Formula	Case	Functional	Remark	Result
cubic diamond (C)	interstitial Na atom (Naᵢ), charge +1, no free-carrier scattering	PBEsol (partly with r2SCAN force constants) + T-matrix and Boltzmann transport	the same calculation in r2SCAN missed its lab check on dopants that give free carriers; from a small supercell, whose images affect the defect strongly	lattice heat conductivity for 1 × 10¹⁷ defects per cubic centimetre at room temperature 2300 W m⁻¹ K⁻¹; phononic thermal conductivity at room temperature with 1 × 10¹⁸ defects per cubic centimeter 2140 W m⁻¹ K⁻¹; lattice thermal conductivity (LTC) with 1 × 10^19 defects/cm^3 at room temperature 1410 W m⁻¹ K⁻¹; phononic thermal conductivity at room temperature with 1 × 10²⁰ defects per cubic centimeter 589 W m⁻¹ K⁻¹; κph (T = 300 K, n_def = 1 × 10²¹ cm⁻³) 226 W m⁻¹ K⁻¹
hydrogenated amorphous SiCN with 39 atomic percent hydrogen (simulated as Si₃₆N₂₂C₂₈H₅₄)	reaction Si-C + NH3 → Si-NH2 + H-C of one molecule with one Si-C bond, at one 1.96 Å bond picked for a low transition state, with the attacked Si bonded to 1 N and 3 C, and the leaving C to 1 H and 3 Si at angles of 102°, 111° and 121° to the bond	PBE0-D3(BJ) on r2SCAN+rVV10 geometries	not checked against measurements; the glass is a bond-switching model	energy of the molecular precursor state relative to the gas-phase molecule plus the empty glass -0.36 eV
Si(100)-p(2×2) (clean, buckled dimers)	C atom (bonded to 3 C) of intact adsorbed Pt(MeCp)Me3, coverage 0.85 per nm²	r2SCAN ΔSCF on r2SCAN+rVV10 geometries	not checked against measurements; partly dissociated, with a bond stretched by over 18%; at best metastable, as a reacted form is lower; less sure, as electrons probably drifted into a level that the hole pulls down	core-level C 1s binding-energy shift (relative to C bonded to 3 C and Pt in gaseous Pt(MeCp)Me3) -1.02 eV; final-state (screening) part of the C 1s shift (relative to C bonded to 3 C and Pt in gaseous Pt(MeCp)Me3) -1.31 eV
a vacancy of W in free-standing monolayer WS2 (2H) under 2% biaxial compression	-	dielectric-dependent range-separated hybrid r2SCAN	a further charge may be stable	most positive thermodynamically stable charge 1 e; lower end of the range of stable charges -2 e
the gas-phase reaction InFCl2 → InCl2 + F	-	PBE0-D3(BJ)	not checked against measurements	bond dissociation enthalpy, ΔH_298 420.9 kJ/mol; ΔS of reaction at T = 298 K and p = 1 bar 134 J/(mol K)
dried amorphous SiO2, with strained, exposed Si and 1.4 free OH per nm²	surface Si atom (bonded to 4 O, and to S of the adsorbate; 1.5 Å below the adsorbate-free surface's top heavy atom) beside intact adsorbed MeSH, coverage 0.69 per nm²	r2SCAN+rVV10	one small patch, and a learned potential made the glass; the surface is metastable, as it has a lower form	smallest bond length d(Si–O) 1.69 angstrom; maximum bond distance r_max(Si–O) 1.73 angstrom; Si–S bond length to the adsorbate 2.33 angstrom
a-InGaZnO₄	O atom (bonded to 2 In, 1 Ga and 1 Zn; 3.12 Å from the defect) at an O vacancy (charge 0; the missing O was bonded to 1 In, 1 Ga and 1 Zn; nearest metals Ga at 1.7 Å, Zn at 1.8 Å, In at 2.4 Å, Zn at 3.2 Å and In at 3.4 Å)	LAK on r2SCAN geometries	such values missed their lab check; a learned potential made the glass	C_Q(¹⁷O) -2.66 MHz
amorphous In-Zn oxide (In:Zn = 1:5)	Zn atom (bonded to 4 O and 1 H; to 4 O without the defect; 1.91 Å from the defect) at interstitial H (charge -1; as H on metal; nearest metals Zn at 1.7 Å, Zn at 1.9 Å, Zn at 2.3 Å, Zn at 2.6 Å and Zn at 3.1 Å)	r²SCAN	such values missed their lab check; a learned potential made the glass; usually not the lowest form at this charge	⁶⁷Zn NQCC (C_Q) -21.1 MHz; EFG asymmetry parameter η 0.73
Ru(0001), with a quarter layer of O in hcp hollows (2×2)	O atom (bonded to C, and to 2 Ru of the surface) of intact adsorbed HCHO, coverage 0.99 per nm²	r2SCAN ΔSCF on r2SCAN+rVV10 geometries	-	BE(O 1s) relative to the Fermi edge with single-line experimental calibration 530.50 eV
bixbyite In₂O₃	Si-on-In substitution adjacent to an O interstitial (Si_In–Oᵢ), charge +2, spin 1/2, on the In site with 6 O at a mean 2.19 Å, about C1 symmetry, nucleus: Si with 6 O at 1.73 to 1.92 Å, part of the defect, 1.87 Å from the atom with the most spin	r2SCAN on HSE06 geometries	the isotropic part lacks core polarization	²⁹Si isotropic hyperfine coupling constant 15.8 MHz; ²⁹Si anisotropic hyperfine parameter b (with A∥ = a + 2b) -0.21 MHz
the second intermediate in the aqueous cleavage of the Si-N bond of SiF3-NHSiH3 (a cluster model of silicon nitride) by HF with acetic acid	3 further explicit waters, etchant at 1 mol/L, its parts already together, associative path; at this point: adduct	B3LYP-D4/C-PCM	-	silicon–nitrogen separation along the bond to the leaving group 1.930 angstrom
gas-phase reaction HfF3(OH) → HfF2(OH) + F	-	a collision-limit estimate on CCSD(T)//PBE0-D3(BJ)	not checked against measurements	common logarithm of an upper bound on the high-pressure-limit rate constant in s⁻¹ at 200 °C -57.0; common logarithm of an upper bound on the high-pressure-limit rate constant in s⁻¹ at 300 °C -44.1; common logarithm of an upper bound on the high-pressure-limit rate constant in s⁻¹ at 400 °C -35.0